First-principles data

| compound | symmetry | system | theory | remark | substitutional energy [eV] |
|---|---|---|---|---|---|
| monoclinic Be2CsI5 | C2 | Te_I (site 1 of 3), 1 in 20 | r²SCAN+D3(BJ)-ATM | doubtful: it includes the strain energy of another functional's geometry | 2.08 |
| monoclinic W3NbCN3 | Cm | Mo_W (next to 1 C and 5 N), 1 in 9 | r2SCAN | - | -0.44 |